{"formula": "third transition state in the aqueous cleavage of the Zr-N bond of Zr(OH)3-NHZr(OH)3 (a cluster model of the oxidised surface of a nitride of Zr) by HF2⁻", "case": "3 further explicit waters, etchant at 1 mol/L, a path on which the metal first binds the new group; at this point: Zr-N breaks", "xc": "ωB97M-V/SMD//B3LYP-D4", "Wiberg bond index (WBI) for the Zr-N bond to the departing group": 0.04, "net atomic charge of the zirconium centre from intrinsic atomic orbitals [e]": 1.81, "IAO partial charge of the leaving nitrogen atom [e]": -0.96}